DFT results

Task: estimate the HSE06 result for H_i in a-In-Ga-Zn-O (In:Ga:Zn = 1:4:1) (5-site average, 2 Ga around the site) (remark: a learned potential made the glass; not checked against measurements; in r2SCAN it would probably ionise first at some sites; a larger cell would probably lower r2SCAN's barrier at some sites).
Answer: lowest single-hop barrier (charge -1, from H on metal to a hydroxyl) 1.07 eV

Task: estimate the HSE06 result for an O vacancy holding two H in amorphous InGaZnO4 of low density (5.24 g/cm³) (mean over sites) (remark: a learned potential made the glass; not checked against measurements).
Answer: lowest single-hop barrier (charge 0, H moves among the metals) 0.77 eV, lowest single-hop barrier (charge 0, from two H on metals to one H on metal and a hydroxyl) 1.70 eV and lowest single-hop barrier (charge 0, from two H on metals to H2) 1.40 eV